Calculated properties

Within ωB97M-V//ωB97X-D3(BJ), gas-phase NH₂ elimination from Nb(NH₂)₃⁻ yielding Nb(NH₂)₂⁻ (remark: not checked against measurements; a ground state's spin is unsure) is found to have a fragmentation energy at 0 K of 3.59 eV. B on O's site in Si2ON2 (Cmc21) was studied in r2SCAN, where its shortest B–Si bond length, q = -2 equals 1.86 angstrom and its displacement of B from the lattice site in charge state -2 equals 0.80 angstrom. Within r2SCAN + T-matrix and Boltzmann transport, interstitial Fe in β-Si3N4 (P63/m) (charge +1, 3 unpaired electrons, no free-carrier scattering, 1e20 defects/cm³, averaged over directions) (remark: this method missed its lab check on dopants that give free carriers; the defect's scattering is probably a little low; leaves out scattering by the defect's spin or reorientation; this method makes the pure crystal's conductivity far too high; a defect's relative effect may be much too large) is found to have a reduction in lattice thermal conductivity at 300 K of 29 %. the ligand-elimination step Mo(CH₂CHCH₂)* + O* → Mo* + CH₂CH(CH₂)O* on Mo(110) was studied in harmonic transition-state theory on optB88-vdW//rev-vdW-DF2 (remark: the same calculation in rev-vdW-DF2 missed its lab check on barriers; only an estimate, as no saddle converged), where its base-10 logarithm of the per-site forward rate constant in s⁻¹ at 200 °C and unit coverages equals -8.4, its base-10 logarithm of the per-site forward rate constant in s⁻¹ at 300 °C and unit coverages equals -4.6, its base-10 logarithm of the per-site forward rate constant in s⁻¹ at 400 °C and unit coverages equals -2.0 and its log10 of the site-normalized backward rate constant in s⁻¹ at unit coverages, 300 °C equals 11.2. polar o-HfO₂ with 3.12% of the cations replaced by Sr and 1.56% of the O sites left vacant as compensation ((001) film, -3% biaxial strain, Hf₃₁SrO₆₃ SQS cell, homogeneous polarization switching via the tetragonal phase) was studied in r2SCAN (remark: not checked against measurements), where its ferroelectric switching energy barrier equals 82.9 meV per formula unit, its energy difference between the reversed and initial states at fixed dopant positions equals 40.6 meV per formula unit and its ferroelectric polarization P_s along c, half of the total reversal 2P_s equals 55.6 μC cm⁻². one Cs atom on free-standing monolayer 1H-MoS2 with two neighbouring empty S columns (where it lands) was studied in r2SCAN+rVV10, where its Bader charge of Cs equals 0.88 e, its m_Hirshfeld(Cs) equals 0.00 Bohr magnetons, its total spin moment M_tot equals 1 Bohr magnetons, its nearest-neighbour Cs–S distance equals 3.65 angstrom and its nearest-neighbour Cs–Mo distance equals 4.05 angstrom. An In atom (bonded to 5 O; 3.05 Å from the defect) at an O vacancy holding one H (charge -1; as H on metal; the missing O was bonded to 2 In, 1 Ga and 1 Zn; nearest metals Zn at 2.1 Å, Ga at 2.2 Å, In at 2.6 Å, Ga at 3.2 Å and In at 3.2 Å) in amorphous InGaZnO₄ with a low mass density of 4.75 g cm⁻³ was studied in LAK on r2SCAN geometries (remark: such values missed their lab check, which had only other elements; a learned potential made the glass; it may ionize in a larger cell; metals trap two of the electrons, and in HSE06 such forms are almost never as stable as charge +1; includes a lasting rearrangement of the glass), where its C_Q (e²qQ/h) of ¹¹⁵In equals -115 MHz. Within LAK on r2SCAN geometries, a Ga atom (bonded to 5 O; to 4 O without the defect; 2.71 Å from the defect) at interstitial H (charge +1; as a hydroxyl; nearest metals Ga at 2.3 Å, In at 2.5 Å, In at 2.5 Å, Ga at 2.7 Å and Ga at 2.9 Å) in amorphous In-Ga mixed oxide with a molar In-to-Ga ratio of 1:2 (remark: such values missed their lab check; a learned potential made the glass) is found to have a ⁷¹Ga NMR quadrupolar coupling parameter C_Q of -18.4 MHz.